Calculated properties

* NiSn in No. 191: DFT-PBE net spin moment 0.00 μ_B/atom
* Ta2Ni3Si in P63/mmc: DFT-PBE net spin moment 0.00 μ_B/atom